First-principles data

Task: estimate the r2SCAN result for CaGeO8P2(1 0 1) surface (C2/m) (terminated by 2 O over 2 O and P).
Answer: displacement of surface oxygen atoms away from the middle of the slab -0.21 Å

Q: What does r2SCAN+rVV10 give for BeCdTe2(0 1 0) surface (Pmc21) (terminated by Cd over Te)?
A: The displacement of surface cadmium atoms away from the middle of the slab is -0.60 Å.